Crystal & System & Functional & Internuclear distance of the scissile Si–N bond to the leaving group [Å] & Magnitude of the imaginary wavenumber [cm^-1] \\
\hline
the third transition state in the aqueous cleavage of the Si-N bond of SiF3-N(SiH3)2 (a cluster model of silicon nitride) by water (helped by F⁻) & 3 further explicit waters, etchant at 1 mol/L, associative path; at this point: 2 H transfers & B3LYP-D4/C-PCM & 1.843 & 533 \\